- WN (10-10) surface (space group P6₃mc), 5.0 Å thick film: r²SCAN (remark: doubtful: the cells may differ in a second way, such as a distortion that only some of them made, so their differences needn't come from the stated change) ⟨dNN⟩ 1.905 Å, slab thickness d between the centres of the outermost atoms 3.417 Å, smallest interatomic separation 1.905 Å
- rutile VO₂ (001) surface (space group P4₂/mnm), 7.1 Å thick film: GGA-PBE ⟨dNN⟩ 1.834 Å, slab thickness d between the centres of the outermost atoms 5.664 Å, smallest interatomic separation 1.768 Å
- Na2SeO4 (space group Fddd), (010) surface, 5.2 Å film: r²SCAN ⟨dNN⟩ 1.848 Å, slab thickness d between the centres of the outermost atoms 4.381 Å, smallest interatomic separation 1.646 Å
- Li3AlGa2S3Se3 (space group Cm), (010) surface, 11.0 Å film: r²SCAN ⟨dNN⟩ 2.373 Å, slab thickness d between the centres of the outermost atoms 11.03 Å, smallest interatomic separation 2.273 Å
- wurtzite GaAs (11-20) surface, 10.0 Å thick film: GGA-PBEsol ⟨dNN⟩ 2.443 Å, slab thickness d between the centres of the outermost atoms 8.435 Å, smallest interatomic separation 2.415 Å
- Na5SrCaP3 (space group I-4m2), (100) surface, 7.4 Å film: GGA-PBE (remark: doubtful: the cell's symmetry or starting geometry may have kept it from a lower structure) ⟨dNN⟩ 2.913 Å, slab thickness d between the centres of the outermost atoms 6.184 Å, smallest interatomic separation 2.801 Å
- Ni₂HfSi₂ (100) surface (space group I4/mmm), 5.6 Å thick film: GGA-PBEsol ⟨dNN⟩ 2.322 Å, slab thickness d between the centres of the outermost atoms 4.161 Å, smallest interatomic separation 2.174 Å
- marcasite-type NiSb₂ (010) surface, 9.4 Å thick film: GGA-PBEsol ⟨dNN⟩ 2.479 Å, slab thickness d between the centres of the outermost atoms 8.010 Å, smallest interatomic separation 2.437 Å
- Al₂PtRh (110) surface (space group P4/mmm), 4.4 Å thick film: GGA-PBE ⟨dNN⟩ 2.559 Å, slab thickness d between the centres of the outermost atoms 2.162 Å, smallest interatomic separation 2.539 Å
- NbScSi₂ (100) surface (space group Pmn2₁), 3.7 Å thick film: GGA-PBE ⟨dNN⟩ 2.532 Å, slab thickness d between the centres of the outermost atoms 2.241 Å, smallest interatomic separation 2.421 Å
- In3AlN4 (space group P3m1), (11-20) surface, 3.4 Å film: GGA-PBEsol ⟨dNN⟩ 1.948 Å, slab thickness d between the centres of the outermost atoms 1.976 Å, smallest interatomic separation 1.790 Å
- FeSb₂, (010) slab, ca. 10 Å thick, outermost antimony exchanged for tin: GGA-PBE ⟨dNN⟩ 2.552 Å, out-of-plane distance between the outermost atoms 8.243 Å, distance from a substituent to the closest unsubstituted atom of the slab 2.574 Å
- WMoO6 (space group Pm), sheet, 1 layer: rVV10 ⟨dNN⟩ 1.791 Å, out-of-plane distance between the outermost atoms 6.443 Å, lattice constant a 3.732 Å, unit-cell parameter b 3.856 Å
- CdAg₂Li (110) surface (space group Fm-3m), 6.9 Å thick film: GGA-PBEsol ⟨dNN⟩ 2.719 Å, slab thickness d between the centres of the outermost atoms 4.691 Å, smallest interatomic separation 2.631 Å
- wurtzite AlAs (space group P63mc), (10-10) surface, 10.3 Å film: LDA ⟨dNN⟩ 2.404 Å, slab thickness d between the centres of the outermost atoms 8.531 Å, smallest interatomic separation 2.343 Å
- AlCdAgSc (110) surface (space group F-43m), 9.4 Å thick film: GGA-PBEsol ⟨dNN⟩ 2.834 Å, slab thickness d between the centres of the outermost atoms 7.690 Å, smallest interatomic separation 2.808 Å
- Sc3Al2N5 (space group Immm), (001) surface, 15.2 Å film: GGA-PBEsol ⟨dNN⟩ 2.070 Å, slab thickness d between the centres of the outermost atoms 13.50 Å, smallest interatomic separation 1.958 Å
- VTiTaC3 (space group I4mm), (110) surface, 8.6 Å film: GGA-PBEsol ⟨dNN⟩ 2.046 Å, slab thickness d between the centres of the outermost atoms 6.618 Å, smallest interatomic separation 1.923 Å
- FeMnPBr (space group Pmm2), two-dimensional structure, 4-layer slab: rVV10 ⟨dNN⟩ 2.343 Å, out-of-plane distance between the outermost atoms 20.84 Å, mean layer spacing 5.863 Å
- TiVO4 (space group Cmmm), (010) surface, 9.8 Å film: GGA-PBEsol ⟨dNN⟩ 1.874 Å, slab thickness d between the centres of the outermost atoms 8.871 Å, smallest interatomic separation 1.782 Å
- B2 CsI (110) surface, 9.9 Å thick film: GGA-PBE ⟨dNN⟩ 4.000 Å, slab thickness d between the centres of the outermost atoms 6.570 Å, smallest interatomic separation 3.970 Å
- CdSe2O5 (space group C2/c), (001) surface, 10.4 Å film: GGA-PBEsol ⟨dNN⟩ 1.770 Å, slab thickness d between the centres of the outermost atoms 9.490 Å, smallest interatomic separation 1.673 Å
- Re₂Hf (10-10) surface (space group P6₃/mmc), 9.0 Å thick film: GGA-PBEsol ⟨dNN⟩ 2.660 Å, slab thickness d between the centres of the outermost atoms 7.286 Å, smallest interatomic separation 2.483 Å
- HfOs (space group Pm-3m), (110) surface, 9.1 Å film: GGA-PBEsol ⟨dNN⟩ 2.725 Å, slab thickness d between the centres of the outermost atoms 6.850 Å, smallest interatomic separation 2.660 Å
- GeSSe (space group P3m1), two-dimensional structure, 3-layer slab: PBE+D3(BJ) ⟨dNN⟩ 2.478 Å, out-of-plane distance between the outermost atoms 14.63 Å, mean layer spacing 5.858 Å
- FeAsS (001) surface (space group P2₁/c), 10.7 Å thick film: GGA-PBE (remark: doubtful) ⟨dNN⟩ 2.220 Å, slab thickness d between the centres of the outermost atoms 8.876 Å, smallest interatomic separation 2.137 Å
- FeScLa₂O₆ (11-20) surface (space group P-6m2), 3.8 Å thick film: GGA-PBE (remark: not the ground state) ⟨dNN⟩ 1.987 Å, slab thickness d between the centres of the outermost atoms 1.992 Å, smallest interatomic separation 1.824 Å
- WNbO₄ (100) surface (space group I-4m2), 4.0 Å thick film: GGA-PBE ⟨dNN⟩ 1.897 Å, slab thickness d between the centres of the outermost atoms 3.113 Å, smallest interatomic separation 1.818 Å
- Pb₂SSe (10-10) surface (space group R-3m), 4.9 Å thick film: GGA-PBEsol ⟨dNN⟩ 2.774 Å, slab thickness d between the centres of the outermost atoms 3.531 Å, smallest interatomic separation 2.677 Å
- BiSb3Se2Te4 (space group Cm), sheet, 2 layers: PBE+D3(BJ) ⟨dNN⟩ 2.985 Å, out-of-plane distance between the outermost atoms 17.02 Å, mean layer spacing 9.891 Å
- 6R-PbI2 (space group R-3m), sheet, 1 layer: PBE+D3(BJ) ⟨dNN⟩ 3.244 Å, out-of-plane distance between the outermost atoms 3.812 Å, lattice constant a 4.546 Å
- Cu₃Pd₂ (10-11) surface (space group R-3m), 4.7 Å thick film: GGA-PBE ⟨dNN⟩ 2.461 Å, slab thickness d between the centres of the outermost atoms 3.735 Å, smallest interatomic separation 2.433 Å